1. O vacancy in amorphous In–Ga–Zn–O with a cation ratio In:Ga:Zn of 2:1:3, sample mean, EF at the conduction-band edge, referenced to ½O₂: HISS (remark: a learned potential made the glass; not checked against measurements) formation energy at the most stable site in charge state +2 2.41 eV, formation energy at the most stable site in charge state 0 2.83 eV
2. hydrogen interstitial (H_i) in amorphous In-Ga oxide with In:Ga = 3:1, 180-atom model no. 1, EF = E_CBM, chemical potential from ½H₂: r2SCAN meta-GGA (remark: a learned potential made the glass; not checked against measurements) formation energy at the most stable site in charge state +1 -1.55 eV, minimum E_form over sites (q = -1, non-hydride structures omitted at q = -1) 1.04 eV
3. H at an interstitial site in low-density amorphous InGaZnO₄, ρ = 4.75 g cm⁻³, 168-atom model no. 5, EF = E_CBM, chemical potential from ½H₂: r2SCAN meta-GGA (remark: a learned potential made the glass; not checked against measurements) formation energy at the most stable site in charge state +1 -1.01 eV, minimum E_form over sites (q = -1, non-hydride structures omitted at q = -1) 0.18 eV, lowest formation energy over all sites for a hydroxyl next to two trapped electrons at charge -1 0.08 eV
4. interstitial H in amorphous In-Ga-Zn oxide (In:Ga:Zn = 1:2:1), 171-atom sample no. 3, Fermi level at the conduction band minimum, against ½H2: HSE06 hybrid DFT (remark: a learned potential made the glass; not checked against measurements) formation energy at the most stable site in charge state +1 -0.80 eV, minimum E_form over sites (q = -1, non-hydride structures omitted at q = -1) 0.69 eV
5. an O vacancy in amorphous In-Ga-Zn oxide (In:Ga:Zn = 5:1:6), 162-atom sample no. 2, Fermi level at the conduction band minimum, against ½O2: HSE06 (relaxed in HSE06) (remark: a learned potential made the glass; not checked against measurements) formation energy at the most stable site in charge state 0 2.18 eV
6. interstitial H in amorphous In-Ga-Zn oxide (In:Ga:Zn = 2:1:2), 161-atom sample no. 1, Fermi level at the conduction band minimum, against ½H2: DD-PBE0 (remark: a learned potential made the glass; not checked against measurements; includes a lasting rearrangement of the glass) lowest formation energy over all sites for a hydroxyl next to two trapped electrons at charge -1 0.01 eV
7. interstitial H in amorphous In-Ga-Zn-O with an In:Ga:Zn atomic ratio of 3:2:1, 174-atom model no. 5, EF = E_CBM, chemical potential from ½H₂: DD-PBE0 (remark: a learned potential made the glass; not checked against measurements; includes a lasting rearrangement of the glass) lowest formation energy over all sites for a hydroxyl next to two trapped electrons at charge -1 -0.23 eV
8. O vacancy in amorphous In–Ga–Zn–O with a cation ratio In:Ga:Zn of 1:1:4, 156-atom model no. 5, EF = E_CBM, chemical potential from ½O₂: DD-PBE0 (remark: a learned potential made the glass; not checked against measurements) formation energy at the most stable site in charge state 0 2.55 eV
9. hydrogen interstitial (H_i) in amorphous In-Ga oxide with In:Ga = 1:2, 180-atom model no. 7, EF = E_CBM, chemical potential from ½H₂: HISS (remark: a learned potential made the glass; not checked against measurements) formation energy at the most stable site in charge state +1 -0.64 eV, minimum E_form over sites (q = -1, non-hydride structures omitted at q = -1) 0.24 eV, lowest formation energy over all sites for a hydroxyl next to two trapped electrons at charge -1 -0.03 eV
10. an O vacancy in amorphous Ga-Zn oxide (Ga:Zn = 2:1), 168-atom sample no. 7, Fermi level at the conduction band minimum, against ½O2: r2SCAN meta-GGA (remark: a learned potential made the glass; not checked against measurements) formation energy at the most stable site in charge state 0 3.09 eV
11. V_O in a-In-Zn-O (In:Zn = 1:5), 150-atom model no. 1, EF = E_CBM, chemical potential from ½O₂: HISS (remark: a learned potential made the glass; not checked against measurements; corrected for the glass's own relaxation) formation energy at the most stable site in charge state +2 2.65 eV
12. interstitial H in amorphous In-Ga-Zn-O with an In:Ga:Zn atomic ratio of 10:1:1, 177-atom model no. 3, EF = E_CBM, chemical potential from ½H₂: HSE06 (relaxed in HSE06) (remark: a learned potential made the glass; not checked against measurements) formation energy at the most stable site in charge state +1 -1.59 eV, minimum E_form over sites (q = -1, non-hydride structures omitted at q = -1) 0.84 eV, lowest formation energy over all sites for a hydroxyl next to two trapped electrons at charge -1 0.63 eV